Simulation summary

crystal, space group, functional, result
ClO4RuSr, No. 2, DFT-r2SCAN, E_VBM − E_VBM(opposite spin) 1.13 eV; spin splitting between the conduction band edges 0.24 eV
LaNi2Zn5, No. 71, DFT-r2SCAN, ρλ product along the least favorable axis 15.8 ×10⁻¹⁶ Ω m²
Cu2RhZr3, No. 65, DFT-r2SCAN, interband contribution to ε_2 at 0.5 eV 72; interband contribution to ε_2 at 0.75 eV 72; interband contribution to ε_2 at 1 eV 52; interband contribution to ε_2 at 1.25 eV 34; interband contribution to ε_2 at 1.5 eV 23; interband contribution to ε_2 at 2 eV 14
Au3Mg5Zn, No. 193, DFT-r2SCAN, interband contribution to ε_2 at 0.5 eV 132; interband contribution to ε_2 at 0.75 eV 84; interband contribution to ε_2 at 1 eV 59; interband contribution to ε_2 at 1.25 eV 39; interband contribution to ε_2 at 1.5 eV 27; interband contribution to ε_2 at 2 eV 13
MnYZn11, No. 12, DFT-r2SCAN, Y-4d N(E_F) per eV per Y atom 0.52; Mn-3d N(E_F) per eV per Mn atom 0.50; Zn-3d N(E_F) per eV per Zn atom 0.006
C4H12N4O7Zn, No. 2, r2SCAN+rVV10, energy separation between the two highest valence bands 0.04 eV
K2NpPuSe4, No. 10, r2SCAN+rVV10, b-axis electron effective mass 3.5 m_0; effective mass m_n* for electrons 2° away from the a axis 42 m_0
As3Au2La2, No. 12, DFT-r2SCAN, La-5d N(E_F) per eV per La atom 0.019; La-4f N(E_F) per eV per La atom 0.012; Au-5d N(E_F) per eV per Au atom 0.009; As-4s N(E_F) per eV per As atom 0.002; As-4p N(E_F) per eV per As atom 0.023
CoFe6Ge, No. 123, DFT-r2SCAN, B_0 161 GPa
Ni4Sb3Se5, No. 146, DFT-r2SCAN, EFG V_zz (Sb) 27.1 ×10²¹ V/m²; EFG asymmetry parameter η at the Sb site 0.22; Sb NQCC (absolute value) 355 MHz; position of the highest-frequency peak in the antimony NQR spectrum 106 MHz
Pd3Pt4V2, No. 12, DFT-r2SCAN, shortest Pd–Pt bond length 2.70 Å; shortest V–Pd bond length 2.71 Å; Pt–Pt nearest-neighbor distance 2.72 Å
BiPt9Zr2, No. 123, DFT-r2SCAN, interband contribution to ε_2 at 3 eV 29; interband contribution to ε_2 at 5 eV 9.9